Simulation summary

| Compound | Space group | System | Theory | Result |
|---|---|---|---|---|
| SnHgSeTe | Pmm2 | -1% uniaxial strain along [001] | r²SCAN | density of states within about 0.2 eV of the Fermi level 0.184 states/eV per atom; mean Fermi velocity 7.203 10⁵ m/s; energy relative to the unstrained cell 0.149 meV/atom; uniaxial stress, positive in tension -0.179 GPa |
| WNbIr2Co4 | Amm2 | - | LDA | density of states within about 0.2 eV of the Fermi level 0.812 states/eV per atom; largest spin moment on one atom 0.000 μB |
| NiZnN2Cl2 | Amm2 | - | LDA | density of states within about 0.2 eV of the Fermi level 0.420 states/eV per atom |
| TiZr2N3 | P-3m1 | on the lattice of HfZr2N3 | AM05 | density of states within about 0.2 eV of the Fermi level 0.390 states/eV per atom |